Calculated properties

Formula  Space group  Case  Theory  Cell volume per atom [Å3/atom]
BiCs2F6  No. 164  -  AM05  21.4
Ni2Cu4Ti2B  No. 139  -  r2SCAN+rVV10  11.8
W2VZrN2  No. 38  -  r2SCAN meta-GGA  12.7
CdBeGeS2O2  No. 5  -  DFT-LDA  15.3
ScAu5  P-62m  -  HISS  17.9
Ga2Tl2S3Te  No. 156  pressurized to 1.5 GPa  HSE06+D3(BJ)  24.5
TaPd  P4/mmm  -  BEEF-vdW  16.6
Al3P2As  P63mc  -  DFT-LDA  20.9
InScS3  No. 11  -  r2SCAN+D3(BJ)+SOC  22.3
Ga2CdZn3P2N8  No. 1  -  HSE06 hybrid DFT  11.1
Tl2O2ClBr  No. 25  -  SevenNet-0+D3(BJ) (machine-learned potential)  23.4
Y2S2Te  No. 71  -  MACE-MPA-0 (machine-learned potential)  31.0
Sr2ZnPAs  P21/m  -  HSE06 hybrid DFT  28.1
BiAlO4  No. 152  -  DFT-LDA  14.2
BiLaCa2O6  No. 12  -  r2SCAN+D3(BJ)-ATM  15.1
Nb2Cr3Mo  R-3m  -0.5% biaxial strain in the (0001) plane  r2SCAN+SOC  14.6